NiFeGaO4 [P4122] by DFT-r2SCAN -> mass density 5.75 g/cc, energy relative to competing phases 37 meV/atom, E_coh 5.05 eV/atom
GeIrSe [P2₁] by r2SCAN+rVV10 -> mass density 10.65 g/cc, energy relative to competing phases 41 meV/atom, E_coh 5.25 eV/atom
GaHf₃N₄ [Pm3̄m] by r2SCAN+rVV10 -> ΔE_f -1.46 eV/atom
NiAs-type VP [P63/mmc], (10-12) surface by r2SCAN+rVV10 -> work function 4.60 eV
TaAuBe [Cmcm] by DFT-r2SCAN -> computed bandgap energy 0.00 eV
CaPdSn2 [Cmcm], (010) surface by RPBE -> C adsorption energy (RPBE) 4.045 eV, *CH₃ adsorption energy ΔE from RPBE 0.95 eV, C adsorption energy minus CH₃ adsorption energy (RPBE) 3.09 eV
Ge₂Te₃ [P3̄1m] by r2SCAN+rVV10 -> mass density 5.22 g/cc, energy relative to competing phases 33 meV/atom, E_coh 3.15 eV/atom
(312) Ta₇Nb₈PbC₁₆ surface [P1̄] by DFT-r2SCAN -> E_surf 1.25 J/m^2